Calculations on the tetragonal BaRuIrGe2(100) surface (I-4m2) (8.5 Å film) with r2SCAN+SOC yield an IP of 3.82 eV.
Calculations on a neutral Ni-site vacancy (next to 6 S) in a sheet of Ni2SeS3 (36-atom cell) with HSEsol yield a theoretical largest spacing between adjacent energy levels near the Fermi level of 0.706 eV and a theoretical energy of the lowest unoccupied state relative to the highest occupied state of 0.706 eV.
Calculations on a neutral Cd-on-Hg antisite defect in trigonal Cd5HgS3Se3 (P3m1) (48-atom cell) with vdW-DF-cx yield a theoretical largest spacing between adjacent energy levels near the Fermi level of 0.226 eV and a theoretical energy of the lowest unoccupied state relative to the highest occupied state of 0.226 eV.
With HSE06, we obtain for the tetragonal Ag5Cu3(100) surface (I4mm) (5.9 Å film) a work function of 4.16 eV.
With r²SCAN, we obtain for the monoclinic MnAu6Ag2(100) surface (C2/m) (8.6 Å film) a work function of 4.64 eV.
With r²SCAN, we obtain for a neutral Pd vacancy in Ti4Fe3Pd (P4/mmm) (32-atom cell, from the pure elements) (remark: doubtful) a formation energy E_f of 2.13 eV.
With PBEsol, we obtain for Ru substituting for Fe in rhombohedral Mg2FeTaO6 (R3) (1 in 4) (remark: not the ground state) a theoretical energy of the lowest unoccupied state relative to the highest occupied state of 0.000 eV.
With r²SCAN, we obtain for a neutral Ge-on-Co antisite (14-fold site) in FeCo5Ge3 (P63/mcm) (36-atom cell, from the pure elements) (remark: doubtful: the cells may differ in a second way, such as a distortion that only some of them made, so their differences needn't come from the stated change) a formation energy E_f of -0.35 eV.
With r2SCAN0, we obtain for Ga substituting for In (site 4 of 6) in monoclinic In6NP3As2 (Cm) (8.33% Ga) a theoretical largest spacing between adjacent energy levels near the Fermi level of 0.632 eV and a theoretical energy of the lowest unoccupied state relative to the highest occupied state of 0.632 eV.
Calculations on Sb substituting for Mo in γ-MoC (P-6m2) (1 in 18) with vdW-DF3-opt2 yield a substitution energy of 5.98 eV.
Calculations on As substituting for N in monoclinic Zr6N (C2/m) (1 in 4) with MACE-MPA-0 (machine-learned potential) yield a substitution energy of 3.33 eV.
With PET-MAD-S 1.6 (machine-learned potential), we obtain for orthorhombic Ba4Pt8AsP3 (C222) a VRH shear modulus G of 26.18 GPa, a VRH Young's modulus of 71.48 GPa, a maximum phonon frequency at Γ (simulation cell) of 510.5 1/cm, a BaPt2P–BaPt2As mixing energy (I41/amd endmembers as reference) of -1.616 meV/atom, a Poisson's ratio (Voigt–Reuss–Hill average) of 0.365 and a polycrystalline P-wave velocity of 3.734 km/s.